First-principles data

compound, space group, functional, mean density of states in a window of roughly ±0.2 eV centred on EF [states/eV per atom]
NiPd2IrGe2, P-4m2, PBEsol, 0.388